HISS predicts that a (100)-oriented NaAg$_2$AsO$_4$ surface (I$\bar{4}$2m) (4.9 Å film) has a calculated E$_{gap}$ of 3.24 eV.
DFT-LDA predicts that Tl2Pd3Se4 (Fmmm) has a calculated E$_{gap}$ of 0.00 eV.
hybrid DFT (HSE06) gives Ir (R-3m) a calculated E$_{gap}$ of 0.00 eV. Measurements on Ir (fcc, Fm-3m) find a band gap of 0 eV (a metal, no gap).
DFT (PBEsol) gives B3AlSb3As (Pmm2) a calculated E$_{gap}$ of 0.00 eV.
DD-r2SCANH predicts that CsRbBi$_2$O$_5$ (P1) has a calculated E$_{gap}$ of 2.89 eV.
DFT-LDA predicts that HfCoSi$_2$ (Cmcm) has a calculated E$_{gap}$ of 0.00 eV.
DFT (PBEsol) gives a (10$\bar{1}$0) surface slab of CaZnPb (about 12 Å thick, with In for the outermost Zn) a calculated E$_{gap}$ of 0.00 eV.
hybrid DFT (HSE06) predicts that a (100)-oriented Ti$_4$Mo surface (I4/m) (7.2 Å film) has a calculated E$_{gap}$ of 0.00 eV.
hybrid DFT (HSE06) predicts that a (11$\bar{2}$0)-oriented Al$_4$PAsSb$_2$ surface (P3m1) (8.3 Å film) has a calculated E$_{gap}$ of 1.83 eV.
DFT (PBEsol) predicts that the (100) surface of LaFeIrSi2 (I-4m2) (6.1 Å film) (remark: doubtful) has a calculated E$_{gap}$ of 0.00 eV.
r2SCAN+SOC gives the (010) surface of Rh5Sn (Cmmm) (5.8 Å film) a calculated E$_{gap}$ of 0.00 eV.
hybrid DFT (HSE06) gives a (110)-oriented K$_3$NbO$_2$S$_2$ surface (Fmm2) (6.9 Å film) a calculated E$_{gap}$ of 3.91 eV.
DFT-LDA predicts that a (101) surface slab of RhAuIn$_4$ (about 7 Å thick ({111} on the underlying cubic axes)) has a calculated E$_{gap}$ of 0.00 eV.
HSE06+D3(BJ) predicts that Nb$_2$WMo$_2$S$_{10}$ (Cm) has a calculated E$_{gap}$ of 0.00 eV.
hybrid DFT (HSE06) predicts that the (100) surface of BeHg3S4 (I-42m) (8.4 Å film) has a calculated E$_{gap}$ of 1.81 eV.
DFT (r2SCAN) predicts that a (110) surface slab of CaScZnGa (about 7 Å thick, with La for the outermost Ca) has a calculated E$_{gap}$ of 0.00 eV.
hybrid DFT (HSE06) predicts that Pd$_8$Sn$_3$ (C2/m) has a calculated E$_{gap}$ of 0.00 eV.
hybrid DFT (HSE06) gives a (100)-oriented Fr$_2$Na$_3$Br$_5$ surface (C2/m) (13.2 Å film) a calculated E$_{gap}$ of 4.66 eV.
DFT (PBEsol) gives W4Ni9 (R-3m) a calculated E$_{gap}$ of 0.00 eV.
MS-PBEl predicts that Mg$_6$In$_2$Ga (Immm) has a calculated E$_{gap}$ of 0.00 eV.
optB88-vdW predicts that a (100)-oriented SnHg$_3$S$_4$ surface (I$\bar{4}$2m) (12.0 Å film) has a calculated E$_{gap}$ of 0.60 eV.
DFT (PBEsol) gives Cu$_3$BiSe$_4$ (Pmn2$_1$) a calculated E$_{gap}$ of 0.00 eV.
DFT (PBEsol) gives a (100)-oriented Y$_5$CS$_5$ surface (C2/m) (11.5 Å film) a calculated E$_{gap}$ of 0.00 eV.
hybrid DFT (HSE06) predicts that the (100) surface of Ba2MgP2 (Cmc21) (4.4 Å film) has a calculated E$_{gap}$ of 1.56 eV.
DFT-LDA gives Ti$_4$FeNi (Cmmm) a calculated E$_{gap}$ of 0.00 eV.
vdW-DF2 gives hcp Ag (P63/mmc) a calculated E$_{gap}$ of 0.00 eV. When Ag (Fm-3m) is measured, the band gap is 0 eV (a metal, no gap).
SCAN gives Tl2HgSnTe4 (I-42m) a calculated E$_{gap}$ of 0.41 eV.
HISS predicts that a (101)-oriented Ti$_3$Ru$_2$Pt surface (P4/mmm) (8.8 Å film) has a calculated E$_{gap}$ of 0.00 eV.
hybrid DFT (HSE06) predicts that a (11$\bar{2}$0)-oriented HfCu$_2$ surface (P6/mmm) (8.4 Å film) has a calculated E$_{gap}$ of 0.00 eV.
hybrid DFT (HSE06) gives Cs$_2$NaScH$_6$ (Fm$\bar{3}$m) a calculated E$_{gap}$ of 4.22 eV.
DFT (r2SCAN) gives a (110)-oriented Ba$_4$SrAu surface (P2$_1$/m) (10.6 Å film) a calculated E$_{gap}$ of 0.00 eV.
HSE12s predicts that a (001) surface slab of Zn$_3$In (about 8 Å thick) has a calculated E$_{gap}$ of 0.00 eV.